Calculated properties

| crystal | symmetry | method | energy of formation [eV/atom] |
|---|---|---|---|
| monoclinic KCd<sub>3</sub>InO<sub>5</sub> | #10 | r²SCAN | -1.46 |